DFT results

a-Si3N4 with 4.3 NH2/nm² and 4.3 NH/nm², reaction N-H* + Ru(PhEt)(Et-chd) → N-Ru(PhEt)(Et-chd·H)* (Ru(PhEt)(Et-chd) = (1-ethyl-1,4-cyclohexadiene)(ethylbenzene)ruthenium), cell footprint 1.16 nm², gas pressure set to 10 Pa; transition-state theory on HSE06-D3(BJ)//r2SCAN+rVV10 (remark: r2SCAN+rVV10 missed its lab check on sticking probabilities; a lower path may exist; crowded by its periodic images; its edge-sharing tetrahedra may be unusually reactive; one patch of a glass that a learned potential made; the slab has a lower form; with estimated vibrations); common logarithm of the forward reaction rate coefficient (per second, from the adsorbed state) at 250 °C: -6.8
clean W(110) surface, reaction [S]* + HfCp(NMe2)3 → NMe2* + [S]Hf(C5H5)(NMe2)2* (HfCp(NMe2)3 = (cyclopentadienyl)tris(dimethylamido)hafnium) at a full inhibitor layer of benzenethiol (bound by PhSH → C6H5* + S* + ½ H2; 2.0 per nm²), cell footprint 1.48 nm², gas pressure set to 10 Pa; transition-state theory on optB88-vdW//r2SCAN+rVV10 (remark: not checked against measurements; from a constrained structure, not a true saddle; with estimated vibrations); common logarithm of the forward reaction rate coefficient (per second, from the adsorbed state) at 250 °C: -12.2
clean Mo(110) surface, reaction Mo(CO)6 → Mo(CO)5* + CO* at a full inhibitor layer of ethanethiol (bound by EtSH → C2H5S* + ½ H2; 5.9 per nm²), less one molecule per cell,, cell footprint 1.54 nm², gas pressure set to 10 Pa; transition-state theory on optB88-vdW//r2SCAN+rVV10 (remark: not checked against measurements; from a constrained structure, not a true saddle; the inhibitors move aside, over an unknown barrier; the top may be a constrained point on the way into the layer; with estimated vibrations); common logarithm of the forward reaction rate coefficient (per second, from the adsorbed state) at 250 °C: -0.4
amorphous HfO2 surface with an OH density of 6.7 nm⁻², reaction Hf(NMe2)4 → HfC8H24N4(H)* (in which the surface's O-H bond parts, with what it took from the surface in brackets; Hf(NMe2)4 = tetrakis(dimethylamido)hafnium) at a full inhibitor layer of benzenethiol (bound by PhSH + OH* → C6H5S* + H2O; 4.2 per nm²), less one molecule per cell,, cell footprint 1.19 nm², gas pressure set to 10 Pa; transition-state theory on HSE06-D3(BJ)//r2SCAN+rVV10 (remark: not checked against measurements; an unconfirmed saddle; one patch of a glass that a learned potential made; with estimated vibrations); common logarithm of the forward reaction rate coefficient (per second, from the adsorbed state) at 250 °C: 7.9